DFT results

## Ta occupying W sites at the (211) twin boundary of C11b WSi₂, W substitutional site, 1.6 Å off the boundary plane, 1 solute/0.85 nm²
r2SCAN results
remark: not checked against measurements
segregation energy from a substitutional site in bulk WSi2 (negative if bound): 0.01 eV